Crystal; Case; Theory; Remark; Enthalpy relative to the separated reactants at 298 K [kJ/mol]
the reactant complex of the gas-phase oxidative addition W(CO)5 + SiH2Cl2 → W(SiH2Cl)Cl(CO)5; singlet; ωB97M-V//ωB97X-D3(BJ); not checked against measurements; -104.2
the product complex of the gas-phase ligand exchange Ga(CH3)3 + AlH3 → GaH(CH3)2 + AlH2(CH3); singlet; ωB97M-V//ωB97X-D3(BJ); not checked against measurements; -131.9
product complex (PC) for Pt(CH₂CHCH₂)₂ + CH₃OH → Pt(CH₂CHCH₂)(CH₃O) + CH₃CHCH₂ (protolysis, gas phase); singlet spin state; PBE0-D3(BJ)//ωB97X-D3(BJ); not checked against measurements; -9.4
pre-reactive complex for the protonolysis reaction RhCl(CO)₂ + HCOOH → Rh(HCOO)(CO)₂ + HCl in the gas phase; singlet spin state; r2SCAN-D4//ωB97X-D3(BJ); not checked against measurements; -136.6